Simulation summary

Calculations on Fe4Co3Pd in I41/amd with PBEsol yield a computed VBM–CBM gap of 0.0 eV.

With HSE06, we obtain for LaCr2Ge2C in P4/mmm a computed VBM–CBM gap of 0.0 eV.

Calculations on orthorhombic Ga5SbAs2Se3 in Pmm2 with HISS yield a computed VBM–CBM gap of 1.4 eV.

Calculations on the orthorhombic Hf2ZrTiN2 (010) surface in Amm2 (3.7 Å film) with HSE06 yield a computed VBM–CBM gap of 0.0 eV.